Computed values

crystal & symmetry & case & theory & remark & conductance in the ballistic limit (Fermi energy shifted by -0.2 eV) [G₀] & conductance in the ballistic limit (Fermi energy shifted by -0.1 eV) [G₀] & conductance in the ballistic limit (Fermi energy shifted by +0.1 eV) [G₀] & conductance in the ballistic limit (Fermi energy shifted by +0.2 eV) [G₀] \\
\hline
IrAl & Pm-3m & freestanding [110]-oriented nanowire, 0.57 nm in diameter,, 8 atoms per repeat, as Al4Ir4, 300 K, current along the wire & DFT-r2SCAN & not checked against measurements & 2.12 & 0.691 & 1.03 & 3.46 \\